| Compound | Space group | Method | Remark | Formation energy [eV atom⁻¹] |
|---|---|---|---|---|
| Ga4AlN5 | I-4m2 | GGA-PBEsol | - | -0.75 |
| TaSn$_3$S$_5$Te$_3$ | #6 | optB88-vdW | - | -0.46 |
| cadmium metatantalate | #44 | LDA | doubtful: it includes the strain energy of another functional's geometry | -2.79 |
| TiSi$_3$C$_4$ | #25 | MS1 | - | -0.13 |
| AgTeF$_6$ | #225 | GGA-PBEsol | - | -1.75 |
| Sr2CuO2I | R-3m | optB88-vdW | - | -2.41 |
| Y$_2$CoGe$_3$ | #8 | N12 | - | -0.77 |
| Sr4SnP | P4/mmm | GGA-PBEsol | - | -0.72 |
| KClF$_6$ | #148 | rMS-RPBEl | doubtful | -0.99 |
| Li$_2$MgSnSe$_4$ | #10 | r²SCAN | - | -1.05 |
| Rb$_2$NaNbO$_4$ | #121 | LDA | doubtful: it includes the strain energy of another functional's geometry | -2.36 |
| VWRuC | #187 | GGA-PBEsol | - | -0.24 |